Computed values

Crystal & Symmetry & System & Method & Remark & Result \\
\hline
FeKSe$_{2}$ & C2/c & +1.5% (001) biaxial strain & PET-OMat-S (machine-learned potential) & not the ground state & energy difference ΔE with respect to the unstrained lattice 1.013 meV/atom; average of the two in-plane principal stresses (tension taken as positive) 0.381 GPa \\
TiY$_{3}$O$_{6}$ & P-62m & -1% (0001) biaxial strain & DFT (r2SCAN) & - & lattice parameter a 6.761 angstrom; cell length c 4.268 angstrom; crystal density 4.036 g/cm^3; avg. NN distance r$_{NN}$ 2.056 angstrom; d$_{min}$(Ti–first shell) 1.890 angstrom; longest Ti bond length in the first coordination shell 2.134 angstrom \\
La2FeTiS6 & Fm-3m & - & MS2 & - & calculated direct gap E$_{g}$,dir 0.698 eV \\
Te$_{4}$Se$_{5}$ & P1 & ordering with P1 symmetry, 44% of pairs unlike & DFT-PBE & doubtful: it includes the strain energy of another functional's geometry & ΔH$_{f}$ 0.0 eV per atom \\
PbSi2C3 & P3m1 & - & GW (G₀W₀@LDA) & - & calculated direct gap E$_{g}$,dir 1.841 eV \\
Al$_{2}$In$_{2}$NAs$_{3}$ & Pm & - & DFT (LDA) & - & ΔH$_{f}$ -0.3 eV per atom \\
Si2GeSn & Pm & +3% biaxial strain in the (010) plane & PET-MAD-S 1.6 (machine-learned potential) & - & average volume per atom 25 Å^3/atom \\
TaLaO$_{4}$ & R-3m & - & DFT-PBE & - & lowest optical phonon frequency at Γ (imaginary shown as negative) -159.0 cm^-1 \\